Computed values

Formula  Symmetry  Case  Functional  Remark  Result
GaAgPd<sub>2</sub> (110)  P4/mmm  6.2 Å film  LDA  doubtful  density of states within about 0.2 eV of the Fermi level 0.272 states/eV per atom
Mg2AuAg  Fm-3m  -  MS-PBEl  -  density of states within about 0.2 eV of the Fermi level 0.266 states/eV per atom; mean Fermi velocity 12.84 10⁵ m/s
Co<sub>3</sub>Mn (100)  I4/mmm  8.6 Å film  r²SCAN  -  density of states within about 0.2 eV of the Fermi level 0.725 states/eV per atom; spin polarisation near the Fermi level -47.22 %; largest spin moment on one atom 3.874 μB
W<sub>3</sub>Ti  R-3m  -  HSE  -  density of states within about 0.2 eV of the Fermi level 0.671 states/eV per atom; mean Fermi velocity 5.373 10⁵ m/s
Sc6Au5Ga  Cmmm  (010) surface, 14.3 Å film  optB88-vdW  doubtful  density of states within about 0.2 eV of the Fermi level 0.707 states/eV per atom
V6Au  R-3  -  rMS-RPBEl  -  density of states within about 0.2 eV of the Fermi level 0.944 states/eV per atom
Sr  Im-3m  (111) surface, 10.8 Å film  r²SCAN  -  density of states within about 0.2 eV of the Fermi level 1.425 states/eV per atom
CuCo<sub>5</sub>Ti<sub>4</sub>  P4/mmm  -  HSEsol  -  density of states within about 0.2 eV of the Fermi level 0.561 states/eV per atom
TiSe2  P63/mmc  sheet, 3 layers  r2SCAN+rVV10  -  density of states within about 0.2 eV of the Fermi level 0.339 states/eV per atom
HfLaAs<sub>2</sub> (10-10)  R-3m  9.2 Å film  GGA-PBEsol  -  density of states within about 0.2 eV of the Fermi level 0.570 states/eV per atom
Al<sub>3</sub>IrRu<sub>2</sub>Sc<sub>3</sub> (10-10)  P-62m  5.9 Å film  r²SCAN  -  density of states within about 0.2 eV of the Fermi level 0.532 states/eV per atom
HfScMg (100)  P4/nmm  11.1 Å film  r2SCAN+SOC  -  density of states within about 0.2 eV of the Fermi level 1.010 states/eV per atom